- OH⁻-induced Si–O scission of SiF3-OSi(NH2)3 (SiON cluster model) in water, 3 additional explicit water molecules, 1 M etchant, associative mechanism: LC-ωPBE-D3(BJ)/SMD//B3LYP-D4 (remark: this method missed its lab check; in ωB97M-V/SMD it lies below a neighboring minimum, so is no barrier from that side) free energy at 25 °C of the second activated complex (2 hydrogen transfers) relative to the sum of the individual reactant free energies 12.8 kJ mol⁻¹, Gibbs free energy of TS3 (Si-O bond formation) relative to the separated reactants at 25 °C -29.8 kJ mol⁻¹, ΔG‡ of TS4 (H transfer) measured from the separated reactants at 25 °C -42.9 kJ mol⁻¹
- α-Al2O3 in R-3c, interstitial H next to interstitial O, charge +1: DFT-r2SCAN (remark: such values missed their lab check, which had only other elements) aluminum 2p initial-state core-level shift (CLS) in binding energy with respect to the pristine crystal, for the one atom with the lower value among 2 inequivalent types 2.2 Å from the center of the defect 0.59 eV, initial-state Al 2p core-level binding energy shift relative to the pristine crystal, averaged over 2 atoms at 2.2 Å from the defect center (higher value of 2 inequivalent site types at that distance) 0.73 eV, Al 2p XPS binding energy shift from the pristine host (initial-state approximation, one atom 2.5 Å away from the defect center) 0.53 eV, Al 2p XPS binding energy shift from the pristine host (initial-state approximation, one atom 2.8 Å away from the defect center) 0.52 eV, aluminum 2p initial-state core-level shift (CLS) in binding energy with respect to the pristine crystal, for the one atom with the lower value among 2 inequivalent types 3.2 Å from the center of the defect 0.56 eV, Al 2p BE(defective) − BE(pristine), initial state only, single atom, higher-valued of 2 kinds of site at 3.2 Å from the defect centre 0.68 eV